Calculated properties

When Sr3Tl6As4P2 (space group #2) is calculated with r²SCAN, the mean P–neighbor distance (3 nearest neighbors) is 2.720 Å.
We ran r2SCAN+D3(BJ) on SbPS3 (space group Pmn21) and found that its mean P–neighbor distance (3 nearest neighbors) is 2.273 Å.